At the PET-OMat-S (machine-learned potential) level, Pd3PtTe6 [Cm] shows an energy of mixing ΔE_mix (reference states: Pt2Te3 and Pd2Te3, both in space group R-3m) of 16.38 meV per atom.